Calculated properties

Hf3GeO8 (space group Pmm2), at 6 GPa
functional: PBEsol
cell volume per atom: 10 Å³/atom

Ag4NiF7 (space group F-43m)
functional: r2SCAN
largest on-site spin moment: 1.910 μB